First-principles data

Within r²SCAN, HfRhCu (Cmcm) is found to have a stiffness coefficient c11 of 252 GPa, a stiffness coefficient c12 of 141 GPa, a stiffness coefficient c13 of 150 GPa, a stiffness coefficient c22 of 235 GPa, a stiffness coefficient c23 of 141 GPa and a stiffness coefficient c33 of 255 GPa.
hexagonal Nd2Mn3Cu9P7 (P-6) was studied in r²SCAN, where its stiffness coefficient c11 equals 199 GPa, its stiffness coefficient c12 equals 74.3 GPa, its stiffness coefficient c13 equals 72.1 GPa, its stiffness coefficient c33 equals 210 GPa and its stiffness coefficient c44 equals 52.6 GPa.
monoclinic SrCaRu (C2/m) was studied in r2SCAN+rVV10, where its stiffness coefficient c11 equals 42.4 GPa, its stiffness coefficient c12 equals 17.7 GPa, its stiffness coefficient c13 equals 14.5 GPa, its stiffness coefficient c22 equals 75.5 GPa, its stiffness coefficient c23 equals 20.8 GPa and its stiffness coefficient c33 equals 34.8 GPa.
NbS2Br2 (P-1) was studied in r2SCAN+rVV10, where its stiffness coefficient c44 equals 6.3 GPa, its stiffness coefficient c55 equals 6.7 GPa, its stiffness coefficient c66 equals 27.6 GPa, its stiffness coefficient c14 equals -0.5 GPa, its stiffness coefficient c15 equals 1.4 GPa and its stiffness coefficient c16 equals -4.5 GPa.
Within r²SCAN, Ca3LaMg8 (R3m) is found to have a stiffness coefficient c11 of 65.8 GPa, a stiffness coefficient c12 of 18.9 GPa, a stiffness coefficient c13 of 14.3 GPa, a stiffness coefficient c33 of 70.3 GPa, a stiffness coefficient c44 of 20.5 GPa and a stiffness coefficient c14 of -5.5 GPa.
Within r²SCAN, tetragonal La8Si5As (I-4) is found to have a stiffness coefficient c11 of 99.8 GPa, a stiffness coefficient c12 of 32.3 GPa, a stiffness coefficient c13 of 30.9 GPa, a stiffness coefficient c33 of 98.8 GPa, a stiffness coefficient c44 of 25.6 GPa and a stiffness coefficient c66 of 26.4 GPa.
Within r²SCAN, inverse perovskite Ti3InC is found to have a stiffness coefficient c11 of 310 GPa, a stiffness coefficient c12 of 80.7 GPa and a stiffness coefficient c44 of 88.7 GPa.
Within r²SCAN, Pt2Cu3 (C2/m) is found to have a stiffness coefficient c46 of -5.3 GPa.
monoclinic TaW (C2/m) was studied in r²SCAN, where its stiffness coefficient c11 equals 390 GPa, its stiffness coefficient c12 equals 184 GPa, its stiffness coefficient c13 equals 192 GPa, its stiffness coefficient c22 equals 399 GPa, its stiffness coefficient c23 equals 193 GPa and its stiffness coefficient c33 equals 369 GPa.
Within r²SCAN, full-Heusler Fe2CrSi is found to have a stiffness coefficient c11 of 448 GPa, a stiffness coefficient c12 of 163 GPa and a stiffness coefficient c44 of 186 GPa.
Within r²SCAN, orthorhombic Ta3Mo5 (Immm) is found to have a stiffness coefficient c11 of 453 GPa, a stiffness coefficient c12 of 151 GPa, a stiffness coefficient c13 of 145 GPa, a stiffness coefficient c22 of 382 GPa, a stiffness coefficient c23 of 209 GPa and a stiffness coefficient c33 of 397 GPa.
MnPt5 (Cmmm) was studied in r²SCAN, where its stiffness coefficient c44 equals 110 GPa, its stiffness coefficient c55 equals 120 GPa and its stiffness coefficient c66 equals 101 GPa.
high-temperature clinoenstatite (MgSiO3) (C2/c) was studied in r²SCAN, where its stiffness coefficient c46 equals -0.8 GPa.
orthorhombic Cu3MnSe2S2 (Cmm2) was studied in r²SCAN, where its stiffness coefficient c11 equals 72.5 GPa, its stiffness coefficient c12 equals 30.3 GPa, its stiffness coefficient c13 equals 21.7 GPa, its stiffness coefficient c22 equals 65.7 GPa, its stiffness coefficient c23 equals 22.4 GPa and its stiffness coefficient c33 equals 76.1 GPa.
Sc3Rh4Bi (R-3m) was studied in r²SCAN, where its stiffness coefficient c11 equals 220 GPa, its stiffness coefficient c12 equals 120 GPa, its stiffness coefficient c13 equals 105 GPa, its stiffness coefficient c33 equals 175 GPa, its stiffness coefficient c44 equals 13.7 GPa and its stiffness coefficient c14 equals -24.0 GPa.
Within r²SCAN, tetragonal DyTiSi (P4/nmm) is found to have a stiffness coefficient c11 of 150 GPa, a stiffness coefficient c12 of 86.9 GPa, a stiffness coefficient c13 of 49.2 GPa, a stiffness coefficient c33 of 183 GPa, a stiffness coefficient c44 of 62.3 GPa and a stiffness coefficient c66 of 97.0 GPa.